Calculated properties

PBEsol + harmonic transition-state theory on rescaled r2SCAN geometries and vibrations run on copper dialuminide [I4/mcm, tetragonal], bromine hopping between interstitial positions, along the fastest direction [001], p(Br2) = 1 bar, assuming a dilute solution and no compound formation (remark: not checked against measurements; the small cell strains the interstitial, raising its energy; the small cell strains the saddle, raising its energy; the whole cell distorts at a saddle, so it may depend much on the cell's size; one saddle of the network is mostly a move of host atoms, with an assumed prefactor; one hop wasn't confirmed by a DFT saddle, so a barrier may be higher) finished: log10 permeability in atoms/(m·s) at 100 °C = -27.0, log10 permeability in atoms/(m·s) at 400 °C = -7.0, log10 permeability in atoms/(m·s) at 800 °C = 2.3
r2SCAN+rVV10 + harmonic transition-state theory on rescaled r2SCAN geometries and vibrations run on tungsten [Pm-3n, cubic], fluorine hopping between interstitial positions, at 1 bar F2, assuming a dilute solution and no compound formation (remark: not checked against measurements) finished: log10 permeability in atoms/(m·s) at 100 °C = -17.3, log10 permeability in atoms/(m·s) at 400 °C = -1.8, log10 permeability in atoms/(m·s) at 800 °C = 5.5